Simulation summary

With r2SCAN, we obtain for Ag on Zn's site next to a vacancy of S in zinc-blende ZnS (space group F-43m) (charge -1) (remark: such values missed their lab check, which had only other elements) an initial-state Zn 2p binding-energy shift from the perfect crystal (mean over 3 atoms 2.6 Å from the defect's centre) of -0.22 eV, an initial-state S 2p binding-energy shift from the perfect crystal (mean over 3 atoms 2.8 Å from the defect's centre) of -0.80 eV, an initial-state S 2p binding-energy shift from the perfect crystal (mean over 3 atoms 3.9 Å from the defect's centre) of -0.37 eV, an initial-state Zn 2p binding-energy shift from the perfect crystal (mean over 5 atoms 3.9 Å from the defect's centre) of -0.48 eV, an initial-state Zn 2p binding-energy shift from the perfect crystal (mean over 3 atoms 4.7 Å from the defect's centre) of -0.43 eV and an initial-state S 2p binding-energy shift from the perfect crystal (mean over 3 atoms 4.7 Å from the defect's centre) of -0.29 eV.